Calculated properties

| crystal | symmetry | method | density of states at the Fermi level [per eV per atom] |
|---|---|---|---|
| monoclinic Ca₃Ni₂Si₄ | C2/m | r2SCAN meta-GGA | 0.33 |
| orthorhombic YNiGa | Pnma | r2SCAN meta-GGA | 0.60 |
| tetragonal Sc₂MnRh₉ | P4/mmm | r2SCAN meta-GGA | 0.78 |
| orthorhombic ScFeB₂ | Pnma | r2SCAN meta-GGA | 0.18 |
| Mg4NiPt2 | R-3m | r2SCAN meta-GGA | 0.37 |
| tetragonal Ir₂MnAl | P4/mmm | r2SCAN meta-GGA | 0.41 |
| Sc6RhGa5 | Cmmm | r2SCAN meta-GGA | 0.39 |
| cubic PbVO3 | Pm-3m | r2SCAN+U | 0.30 |